Relaxed structures from a DFT study of Mg on Bi's site in BiSbTe3 (P2/m)

They can include metastable forms and reference structures, such as a clean host or a free molecule. Learned potentials proposed many of the starting structures, and made any amorphous part.

A periodic cell (Bi9MgSb10Te30, charge -1), relaxed in r2SCAN+rVV10:
50
Lattice="-7.5259 8.6777 0.0044 5.0161 4.3389 10.3884 2.5098 8.6777 -10.3928" pbc="T T T"
Sb 1.324 10.849 -8.389
Bi -2.519 13.065 -8.352
Te -3.734 15.305 -6.783
Te 0.113 8.67 -6.713
Te 3.792 10.747 -6.747
Te 0.092 13.007 -6.705
Te -1.223 6.504 -3.751
Te -1.23 10.844 -3.756
Te 2.419 8.689 -3.698
Te -5.111 13.029 -3.688
Te 2.441 13.013 -3.683
Te -1.218 15.149 -3.714
Sb 1.238 6.489 -2.003
Bi -2.519 8.673 -2.021
Sb -6.303 10.846 -2.005
Sb 1.248 10.838 -1.998
Bi -2.522 12.972 -2
Bi 5.044 13 -1.999
Sb 1.267 15.156 -1.978
Bi -2.503 17.321 -2.027
Te 0.01 4.334 -0.028
Te -3.826 6.581 0.034
Te -7.471 8.674 0.029
Te 0.002 8.673 -0.007
Te -3.8 10.781 0.043
Te 3.749 10.841 -0.011
Te 0.011 13.018 -0.015
Te -3.758 15.179 -0.001
Te 3.763 15.185 -0.01
Te 0.004 17.351 0.001
Mg -5.018 8.697 1.948
Bi 2.472 4.311 2.041
Sb -1.276 6.535 1.999
Bi 2.502 8.681 2.037
Sb -1.263 10.818 1.992
Sb 6.338 10.868 1.987
Bi 2.508 13.029 2.022
Sb -1.244 15.182 2
Te -2.539 8.673 3.546
Te 1.194 6.505 3.748
Te 5.117 8.661 3.679
Te 1.221 10.844 3.749
Te -2.43 12.975 3.683
Te 1.216 15.196 3.752
Te 3.778 6.52 6.646
Te -3.72 10.837 6.641
Te -0.089 8.689 6.706
Te -0.09 13.029 6.688
Bi 2.483 8.688 8.378
Sb -1.267 10.836 8.39

A periodic cell (Bi9MgSb10Te30, charge +1), relaxed in r2SCAN+rVV10:
50
Lattice="-7.5259 8.6777 0.0044 5.0161 4.3389 10.3884 2.5098 8.6777 -10.3928" pbc="T T T"
Bi -2.383 12.983 -8.483
Sb 1.277 10.729 -8.393
Te -0.055 8.68 -6.684
Te 3.724 10.024 -6.716
Te 0.132 12.981 -6.705
Te -3.788 15.856 -6.656
Te -1.187 6.503 -3.76
Te -1.211 10.876 -3.764
Te -1.229 15.203 -3.765
Te 2.426 12.999 -3.669
Te -5.105 13.082 -3.705
Te 2.351 8.715 -3.525
Bi -2.468 8.686 -2.068
Bi -2.522 13.007 -2.063
Bi 5.098 12.957 -2.082
Sb -6.293 10.842 -2.014
Sb 1.201 15.184 -1.961
Bi -2.474 17.383 -2.05
Sb 1.195 6.462 -1.914
Sb 1.213 10.886 -1.906
Te -0.006 4.258 -0.02
Te -3.778 6.529 -0.033
Te -7.464 8.675 -0.014
Te 0.002 8.673 0.022
Te -3.77 10.808 -0.003
Te 3.756 10.895 0.03
Te -0.048 13.101 0.013
Te 3.722 6.465 0.096
Te 3.728 15.233 0.076
Te -0.011 17.364 0.06
Mg -4.774 8.651 1.613
Bi 2.604 4.406 1.908
Sb -1.187 6.503 2.022
Sb -1.265 10.831 2.016
Sb 6.231 10.975 2.03
Bi 2.488 8.732 2.088
Bi 2.377 13.016 2.054
Sb -1.183 15.266 2.066
Te -2.529 8.646 3.503
Te 5.128 8.743 3.732
Te -2.453 12.974 3.701
Te 1.231 6.481 3.76
Te 1.163 10.843 3.808
Te 1.224 15.27 3.792
Te 3.829 6.493 6.585
Te -3.726 10.814 6.606
Te -0.097 8.675 6.69
Te -0.081 12.987 6.68
Bi 2.54 8.646 8.29
Sb -1.188 10.829 8.399

A periodic cell (Bi19MgSb20Te60, charge -1), relaxed in r2SCAN+rVV10:
100
Lattice="10.0357 4.3389 -10.3972 -2.5098 13.0166 10.3928 12.5419 4.3389 10.384" pbc="T T T"
Te 11.288 6.394 -6.764
Te 7.612 4.344 -6.697
Te 13.864 6.513 -3.759
Te 9.97 4.337 -3.697
Te 6.325 6.479 -3.739
Te 9.965 8.667 -3.695
Bi 5.012 4.309 -1.998
Sb 8.761 6.492 -1.989
Sb 16.308 6.516 -1.997
Bi 12.549 8.688 -2.035
Sb 8.772 10.831 -2.003
Te 3.716 2.1 0.04
Te 7.526 4.34 -0.01
Te 3.759 6.504 -0.004
Te 11.287 6.507 0.007
Te 7.523 8.672 0.004
Te 15.051 8.683 0.005
Te 11.287 10.845 -0.001
Te 7.521 13.011 -0.003
Te 11.242 15.256 0.037
Mg 10.022 17.356 1.926
Bi 2.485 4.291 2.046
Bi 10.009 4.33 2.03
Sb 6.273 6.492 1.994
Sb 13.809 6.514 1.989
Bi 2.492 8.665 2.036
Bi 10.017 8.687 2.033
Bi 17.564 8.68 2.021
Sb 21.393 10.831 2.004
Sb 6.285 10.852 2.001
Sb 13.806 10.865 1.987
Bi 17.55 13.023 2.031
Bi 10.011 13.061 2.036
Sb 6.345 15.203 2.009
Sb 13.768 15.226 2.002
Te 8.783 15.303 3.629
Te 12.467 17.36 3.56
Te 5.073 4.328 3.698
Te 5.08 8.673 3.689
Te 12.609 8.689 3.686
Te 16.241 10.853 3.75
Te 5.097 13.028 3.691
Te 12.6 13.039 3.692
Te 20.144 13.012 3.683
Te 16.224 15.197 3.749
Te 1.184 6.497 3.757
Te 8.704 6.508 3.753
Te 16.246 6.517 3.75
Te 8.713 10.865 3.755
Te 11.357 6.499 6.641
Te 3.821 10.845 6.645
Te 11.355 10.844 6.629
Te 3.821 15.179 6.642
Te 11.354 15.191 6.629
Te 18.878 15.171 6.628
Te 7.477 4.338 6.724
Te 3.816 6.528 6.659
Te -0.07 8.678 6.717
Te 7.454 8.672 6.7
Te 14.982 8.667 6.705
Te 7.458 13.019 6.692
Te 14.983 13.015 6.695
Te 14.973 17.355 6.692
Bi 17.564 17.35 8.349
Bi 10.069 4.338 8.39
Sb 6.263 6.523 8.426
Sb 13.784 6.496 8.406
Bi 2.506 8.699 8.394
Bi 10.043 8.677 8.36
Sb -1.267 10.847 8.417
Sb 13.785 10.842 8.395
Sb 6.259 10.853 8.394
Bi 2.509 13.014 8.373
Bi 10.044 13.023 8.353
Bi 17.567 13.001 8.363
Sb 6.259 15.188 8.391
Sb 13.783 15.19 8.388
Bi 10.05 17.369 8.356
Te 8.774 6.514 10.383
Te 5.019 8.681 10.389
Te 12.542 8.68 10.38
Te 8.777 10.848 10.387
Te -2.432 13.018 10.433
Te 5.015 13.018 10.388
Te 12.539 13.016 10.386
Te 8.777 15.186 10.389
Te 16.302 15.183 10.389
Te 12.54 17.355 10.395
Te 16.297 19.523 10.379
Sb 11.297 10.841 12.393
Bi 7.503 13.017 12.425
Sb 3.73 15.147 12.403
Sb 11.298 15.188 12.38
Bi 15.053 17.358 12.419
Te 10.096 13.018 14.08
Te 6.185 15.18 14.147
Te 13.73 15.188 14.14
Te 10.095 17.358 14.076
Te 8.847 15.184 17.037
Te 12.47 17.349 17.085

A periodic cell (Bi9MgSb10Te30, charge -1), relaxed in HSE06:
50
Lattice="-7.5259 8.6777 0.0044 5.0161 4.3389 10.3884 2.5098 8.6777 -10.3928" pbc="T T T"
Sb 1.332 10.857 -8.395
Bi -2.521 13.076 -8.364
Te -3.747 15.306 -6.808
Te 0.112 8.678 -6.747
Te 0.095 13.019 -6.734
Te -1.21 6.502 -3.715
Te 2.422 8.679 -3.67
Te -1.218 10.837 -3.718
Te -5.109 13.022 -3.652
Te 2.439 13.008 -3.652
Te -1.212 15.147 -3.687
Sb 1.234 6.484 -1.994
Bi -2.515 8.669 -2.007
Sb -6.304 10.839 -1.993
Sb 1.251 10.827 -1.99
Bi -2.511 12.973 -1.989
Bi 5.054 12.995 -1.987
Sb 1.258 15.144 -1.968
Bi -2.498 17.317 -2.013
Te 0.013 4.33 -0.032
Te -3.821 6.579 0.035
Te -7.469 8.674 0.03
Te 0.001 8.673 -0.007
Te -3.798 10.776 0.043
Te 3.744 10.844 -0.014
Te 0.014 13.021 -0.017
Te -3.758 15.183 -0.004
Te 3.759 15.18 -0.021
Te 0.003 17.348 -0.001
Mg -5.022 8.695 1.924
Bi 2.466 4.308 2.027
Sb -1.276 6.55 1.995
Bi 2.495 8.685 2.025
Sb -1.272 10.82 1.987
Sb 6.35 10.88 1.979
Bi 2.502 13.032 2.01
Sb -1.241 15.191 1.992
Te -2.543 8.678 3.522
Te 1.27 2.075 3.606
Te 5.119 8.666 3.644
Te 1.18 6.507 3.713
Te 1.207 10.846 3.713
Te -2.437 12.982 3.652
Te 1.203 15.201 3.715
Te 3.793 6.518 6.689
Te -0.091 8.686 6.74
Te -3.708 10.832 6.678
Te -0.09 13.021 6.724
Bi 2.488 8.685 8.387
Sb -1.268 10.831 8.399

A periodic cell (Bi9MgSb10Te30, net moment 1 μB), relaxed in HSE06:
50
Lattice="-7.5259 8.6777 0.0044 5.0161 4.3389 10.3884 2.5098 8.6777 -10.3928" pbc="T T T"
Sb 1.318 10.852 -8.384
Bi -2.531 13.063 -8.351
Te 3.766 10.739 -6.779
Te -3.765 15.286 -6.799
Te 0.111 8.67 -6.73
Te 0.088 13.013 -6.716
Te -1.206 6.5 -3.736
Te 2.418 8.666 -3.694
Te -1.217 10.836 -3.741
Te -5.121 13.001 -3.664
Te 2.434 12.994 -3.672
Te -1.215 15.144 -3.709
Sb 1.236 6.467 -2.008
Bi -2.511 8.664 -2.025
Sb -6.304 10.83 -1.992
Sb 1.254 10.809 -2.004
Bi -2.507 12.969 -2.005
Bi 5.052 12.988 -2.001
Sb 1.257 15.129 -1.976
Bi -2.498 17.309 -2.028
Te 0.011 4.319 -0.032
Te -3.826 6.572 0.049
Te -7.486 8.661 0.034
Te -0.006 8.661 -0.006
Te -3.798 10.771 0.048
Te 3.732 10.828 -0.019
Te 0.012 13.014 -0.023
Te -3.761 15.177 -0.009
Te 3.747 15.167 -0.028
Te -0.001 17.342 -0.004
Mg -5.022 8.685 1.928
Bi 2.46 4.302 2.036
Sb -1.286 6.552 2.015
Bi 2.49 8.678 2.039
Sb -1.278 10.816 2
Sb 6.341 10.876 1.983
Bi 2.494 13.02 2.021
Sb -1.253 15.187 1.999
Te -2.536 8.674 3.545
Te 1.173 6.492 3.733
Te 5.112 8.651 3.66
Te 1.2 10.833 3.733
Te -2.44 12.976 3.669
Te 1.19 15.18 3.731
Te 3.795 6.518 6.672
Te -0.085 8.686 6.728
Te -3.701 10.83 6.655
Te -0.097 13.017 6.707
Bi 2.49 8.678 8.38
Sb -1.268 10.822 8.385

A periodic cell (Bi9MgSb10Te30, charge +1), relaxed in HSE06:
50
Lattice="-7.5259 8.6777 0.0044 5.0161 4.3389 10.3884 2.5098 8.6777 -10.3928" pbc="T T T"
Bi -2.355 12.959 -8.509
Sb 1.272 10.713 -8.403
Te -0.06 8.678 -6.718
Te 3.685 10.004 -6.71
Te 0.142 12.975 -6.739
Te -3.828 15.896 -6.68
Te -1.175 6.505 -3.736
Te -1.201 10.865 -3.731
Te -5.118 13.063 -3.66
Te -1.221 15.207 -3.724
Te 2.414 13.009 -3.619
Te 2.362 8.708 -3.517
Bi -2.466 8.681 -2.059
Bi 5.103 12.946 -2.077
Bi -2.519 13 -2.062
Sb -6.298 10.837 -1.993
Sb 1.191 15.18 -1.953
Bi -2.466 17.393 -2.041
Sb 1.196 6.461 -1.917
Sb 1.226 10.872 -1.911
Te -0.005 4.252 -0.028
Te -3.789 6.523 -0.04
Te -7.479 8.682 -0.015
Te 0.002 8.673 0.019
Te -3.765 10.818 -0.003
Te 3.752 10.891 0.027
Te -0.042 13.102 0.008
Te 3.715 6.463 0.094
Te 3.726 15.235 0.075
Te -0.01 17.357 0.067
Mg -4.786 8.658 1.596
Bi 2.629 4.429 1.889
Sb -1.186 6.511 2.03
Sb -1.271 10.836 2.024
Sb 6.219 10.988 2.022
Bi 2.369 13.008 2.041
Bi 2.485 8.746 2.076
Sb -1.174 15.281 2.058
Te -2.524 8.648 3.477
Te 1.228 6.499 3.719
Te 5.13 8.752 3.704
Te -2.444 12.978 3.68
Te 1.155 10.846 3.781
Te 1.221 15.256 3.75
Te 3.833 6.484 6.614
Te -3.718 10.812 6.641
Te -0.089 8.688 6.728
Te -0.089 12.978 6.708
Bi 2.556 8.647 8.29
Sb -1.17 10.828 8.406

A periodic cell (Bi9MgSb10Te30, charge -1), relaxed in DD-RSH-CAM:
50
Lattice="-7.5259 8.6777 0.0044 5.0161 4.3389 10.3884 2.5098 8.6777 -10.3928" pbc="T T T"
Sb 1.333 10.854 -8.392
Bi -2.518 13.074 -8.354
Te -3.739 15.312 -6.785
Te 0.113 8.676 -6.719
Te 0.096 13.014 -6.706
Te -1.223 10.838 -3.752
Te -1.215 6.502 -3.749
Te 2.421 8.682 -3.698
Te -5.11 13.026 -3.681
Te 2.438 13.009 -3.68
Te -1.215 15.146 -3.718
Sb 1.234 6.487 -1.999
Bi -2.517 8.669 -2.017
Sb -6.305 10.843 -1.999
Sb 1.25 10.831 -1.995
Bi -2.515 12.972 -1.998
Bi 5.051 12.996 -1.996
Sb 1.258 15.148 -1.973
Bi -2.499 17.318 -2.023
Te 0.012 4.332 -0.031
Te -3.826 6.583 0.039
Te -7.465 8.673 0.033
Te 0 8.673 -0.007
Te -3.802 10.772 0.047
Te 3.746 10.843 -0.012
Te 0.012 13.02 -0.017
Te -3.758 15.181 -0.003
Te 3.761 15.183 -0.018
Te 0.004 17.348 0
Mg -5.02 8.694 1.938
Bi 2.469 4.309 2.037
Sb -1.274 6.546 1.999
Bi 2.497 8.684 2.035
Sb -1.269 10.819 1.99
Sb 6.349 10.877 1.983
Bi 2.503 13.032 2.02
Sb -1.24 15.187 1.996
Te -2.549 8.677 3.541
Te 1.281 2.066 3.631
Te 1.186 6.507 3.748
Te 5.12 8.665 3.672
Te 1.211 10.845 3.746
Te -2.435 12.979 3.68
Te 1.208 15.202 3.748
Te -3.713 10.832 6.644
Te 3.787 6.519 6.656
Te -0.093 8.686 6.712
Te -0.092 13.024 6.695
Bi 2.485 8.688 8.378
Sb -1.268 10.833 8.394

A periodic cell (Bi9MgSb10Te30, net moment 1 μB), relaxed in DD-RSH-CAM:
50
Lattice="-7.5259 8.6777 0.0044 5.0161 4.3389 10.3884 2.5098 8.6777 -10.3928" pbc="T T T"
Sb 1.319 10.849 -8.38
Bi -2.529 13.06 -8.341
Te 3.778 10.731 -6.756
Te -3.756 15.291 -6.776
Te 0.11 8.667 -6.704
Te 0.087 13.008 -6.69
Te -1.212 6.499 -3.768
Te -1.222 10.837 -3.772
Te 2.419 8.668 -3.719
Te -5.12 13.005 -3.69
Te 2.435 12.996 -3.698
Te -1.219 15.144 -3.738
Sb 1.235 6.47 -2.013
Bi -2.512 8.663 -2.034
Sb -6.306 10.834 -1.999
Sb 1.253 10.813 -2.009
Bi -2.511 12.968 -2.013
Bi 5.049 12.989 -2.011
Sb 1.257 15.132 -1.982
Bi -2.499 17.31 -2.037
Te 0.01 4.32 -0.031
Te -7.482 8.66 0.035
Te -0.006 8.662 -0.005
Te 3.735 10.827 -0.017
Te 0.01 13.012 -0.022
Te -3.761 15.176 -0.008
Te 3.748 15.171 -0.026
Te 0 17.342 -0.003
Te -3.831 6.575 0.053
Te -3.801 10.768 0.052
Mg -5.021 8.684 1.942
Bi 2.462 4.303 2.045
Sb -1.284 6.548 2.02
Bi 2.491 8.676 2.048
Sb -1.275 10.814 2.005
Sb 6.341 10.873 1.989
Bi 2.496 13.02 2.031
Sb -1.251 15.184 2.003
Te -2.543 8.673 3.565
Te 5.112 8.651 3.685
Te -2.441 12.974 3.695
Te 1.179 6.492 3.766
Te 1.205 10.833 3.765
Te 1.196 15.181 3.762
Te 3.787 6.519 6.642
Te -3.708 10.83 6.622
Te -0.084 8.685 6.701
Te -0.097 13.02 6.681
Bi 2.488 8.681 8.372
Sb -1.27 10.823 8.379

A periodic cell (Bi9MgSb10Te30, charge +1), relaxed in DD-RSH-CAM:
50
Lattice="-7.5259 8.6777 0.0044 5.0161 4.3389 10.3884 2.5098 8.6777 -10.3928" pbc="T T T"
Bi -2.369 12.977 -8.487
Sb 1.274 10.722 -8.398
Te -0.049 8.678 -6.694
Te 3.701 10.005 -6.703
Te 0.14 12.975 -6.714
Te -3.801 15.877 -6.655
Te -1.18 6.504 -3.76
Te -1.209 10.869 -3.759
Te -1.226 15.206 -3.754
Te -5.119 13.071 -3.687
Te 2.415 13.006 -3.645
Te 2.356 8.714 -3.541
Bi -2.47 8.681 -2.073
Bi -2.522 13.005 -2.071
Bi 5.099 12.953 -2.088
Bi -2.473 17.387 -2.052
Sb -6.297 10.837 -2.005
Sb 1.195 15.185 -1.961
Sb 1.197 6.465 -1.919
Sb 1.22 10.876 -1.913
Te -0.007 4.256 -0.027
Te -3.785 6.525 -0.039
Te -7.471 8.68 -0.015
Te 0.002 8.673 0.021
Te -3.764 10.814 -0.003
Te 3.754 10.893 0.027
Te -0.043 13.101 0.01
Te 3.717 6.465 0.097
Te 3.726 15.234 0.077
Te -0.01 17.356 0.064
Mg -4.782 8.655 1.605
Bi 2.616 4.412 1.908
Sb -1.188 6.507 2.033
Sb -1.267 10.836 2.027
Sb 6.229 10.982 2.03
Bi 2.489 8.741 2.089
Bi 2.378 13.012 2.056
Sb -1.179 15.273 2.068
Te -2.532 8.648 3.492
Te 5.134 8.749 3.729
Te -2.449 12.973 3.705
Te 1.234 6.491 3.75
Te 1.16 10.844 3.809
Te 1.225 15.262 3.781
Te 3.83 6.489 6.583
Te -3.717 10.813 6.617
Te -0.092 8.686 6.703
Te -0.093 12.984 6.681
Bi 2.547 8.644 8.281
Sb -1.18 10.831 8.399
